Simulation summary

Calculations on triclinic Pr6Si4S17 in P-1 with r2SCAN yield an electron density of states mass of 5.7 m_e, an effective density of conduction states at 300 K of 3.4e+20 per cm³, a distance to the next conduction band of 0.00 eV, a hole mass of 9.0 m_e, a hole density of states mass of 7.8 m_e and an effective density of valence states at 300 K of 5.5e+20 per cm³.